Computed values

| Compound | Space group | Theory | Mass per unit volume [g cm⁻³] | Energy relative to competing phases [meV/atom] | experiment |
|---|---|---|---|---|---|
| Bi3FeMo2O12 | C2/c | r²SCAN+U | 7.11 | -4 | Bi3FeMo2O12 (phase not stated): density 7.16 g/cm³ (monoclinic, Fe and Mo ordered, powder X-ray diffraction) |